DFT results

We ran r2SCAN+rVV10 on a surface Si atom (bonded to 2 O and C, and to F of the adsorbate; 1.9 Å below the adsorbate-free surface's top heavy atom) beside reacted BF3 (split into CH3BF2 (with CH3 from the slab, with no bond to the surface) and F (on Si)) on amorphous SiO₂ with 4.1 Si-CH₃ groups/nm² (coverage = 0.69/nm2) (remark: one small patch, and a learned potential made the glass; other products may be lower) and found that its minimum Si–O bond length is 1.62 Å, its maximum bond distance r_max(Si–O) is 1.63 Å, its bonded Si–C distance is 1.83 Å and its distance from surface Si to the bonded F atom of the adsorbate is 1.59 Å.